Crystal & Symmetry & System & Theory & Result \\
\hline
ordered Ge$_{0.25}$Si$_{0.75}$ & P$\bar{3}$m1, #164 & substitutional Sb impurity at the Ge site, 1/8 substitution & r2SCAN & cell length a 3.893 Å; unit-cell edge length c 12.80 Å; mean distance between the dopant and its 4 nearest neighbours 2.565 Å; ΔV$_{atom}$/V$_{atom}$ 1.468 % \\
CoIrCl$_6$ & - & free-standing 2D crystal & PBE & ionization potential (IP) 6.32 eV \\
Ga$_4$AlN$_3$P$_2$(11$\bar{2}$0) surface & R3m, #160 & 6.8 Å thick & MACE-MPA-0 (machine-learned potential) & E$_{surf}$ 0.58 J/m2 \\
MnFe$_5$ & P$\bar{3}$m1, #164 & - & MEAM (force field) & c$_{44}$ 73.08 GPa; polycrystalline Poisson's ratio ν (Hill average) 0.279 \\